First-principles data

1. AlFeCa2PO3 [#129]: DFT (r2SCAN) occupation n_2p per O atom 5.3, centre of gravity of the occupied O 2p states with respect to the Fermi energy -4.58 eV
2. HfNiGa [P-62m]: DFT (r2SCAN) (remark: metallic, and in good metals electrons carry most of the heat) Pugh's ductility index (B/G) 1.77, longitudinal sound velocity 5.05 km/s, transverse sound velocity 2.87 km/s, Debye-averaged speed of sound 3.19 km/s, Debye temp. 383 K, minimum lattice thermal conductivity κ_min 0.98 W/m-K
3. Sn2Mg6Ge [#71]: DFT (r2SCAN) second-order elastic constant C11 102 GPa, second-order elastic constant C12 25.4 GPa, second-order elastic constant C13 18.2 GPa, second-order elastic constant C22 97.9 GPa, second-order elastic constant C23 24.6 GPa, second-order elastic constant C33 104 GPa
4. Ga2Zn2Ag7 [#44]: DFT (r2SCAN) absorptive part ε_2 of the interband dielectric function averaged from 800 to 2500 nm 45
5. Co3Si [#225]: DFT (r2SCAN) ε″ (interband, 3 eV) 10, ε″ (interband, 5 eV) 6.8
6. AlZnCa2 [#123]: DFT (r2SCAN) absolute value of eQV_zz/h at the zinc nucleus 2.80 MHz, highest Zn NQR frequency 0.839 MHz, EFG tensor eigenvalue V_zz for Al 1.15 ×10²¹ V/m², EFG asymmetry parameter η at the Al site 0.00, absolute value of eQV_zz/h at the aluminum nucleus 4.06 MHz, highest Al NQR frequency 1.22 MHz
7. K2HgBr2O12N2 [#58]: r2SCAN shifted to the HSE06 gap E_onset (direct absorption, α = 1/μm) 5.08 eV, theoretical excess of the optical onset over the energy gap 0.88 eV, E_onset (direct absorption, α = 10/μm) 5.74 eV, α_dir(589 nm) 0.00 per μm, limiting efficiency of a 0.5-micrometre-thick solar cell based on the direct absorption spectrum 0.0 %
8. CuPt3Co2 [#123]: DFT (r2SCAN) plasma frequency ω_p 6.49 eV, root-mean-square Fermi velocity 5.73 ×10⁵ m/s, ρ_0 × λ 8.08 ×10⁻¹⁶ Ω m², minimum unscreened plasma frequency 5.73 eV, maximum plasma energy ħω_p 6.84 eV, product of resistivity and electron mean free path along the most favourable axis 6.94 ×10⁻¹⁶ Ω m²
9. Cu2HfMg [#123]: DFT (r2SCAN) E_form -0.09 eV/atom
10. MoSr2Na3O6 [#12]: hybrid DFT (HSE06) theoretical E_g 1.76 eV
11. V2ZnBaO7 [#14]: DFT (r2SCAN) EFG tensor eigenvalue V_zz for Ba 10.2 ×10²¹ V/m², EFG asymmetry parameter η at the Ba site 0.59, absolute value of eQV_zz/h at the barium nucleus 58.3 MHz, highest Ba NQR frequency 30.8 MHz, EFG tensor eigenvalue V_zz for Zn -5.48 ×10²¹ V/m², EFG asymmetry parameter η at the Zn site 0.95
12. Sr2ScSbO6 [C2/m]: hybrid DFT (HSE06) theoretical minimum vertical gap between the valence and conduction bands 5.61 eV, theoretical E_gap with SO coupling 5.61 eV, theoretical smallest direct gap including spin–orbit coupling (SOC) 5.61 eV